Computed values

According to PBEsol, BaAu2 (#191) has a mean linear thermal expansion coefficient at room temperature (full QHA, PBEsol) of 15.7 ×10⁻⁶ K⁻¹, a magnitude ratio of negative to positive mode contributions to the CTE at room temperature (PBEsol) of 10 % and a mean linear CTE mismatch vs 21 × 10⁻⁶/K at room temperature (PBEsol) of 6.6 ×10⁻⁶ K⁻¹.

According to PBEsol, fully quasi-harmonic, YbCdGe (#189) has a mean linear thermal expansion coefficient at room temperature (full QHA, PBEsol) of 19.3 ×10⁻⁶ K⁻¹.

At the PBEsol level, Zr3B5C (#189) shows a mean linear thermal expansion coefficient at room temperature (full QHA, PBEsol) of 5.7 ×10⁻⁶ K⁻¹ and a magnitude ratio of negative to positive mode contributions to the CTE at room temperature (PBEsol) of 0.0 %.

According to PBEsol, fully quasi-harmonic, NaB6 (Pm-3m) has a mean linear thermal expansion coefficient at room temperature (full QHA, PBEsol) of 5.1 ×10⁻⁶ K⁻¹.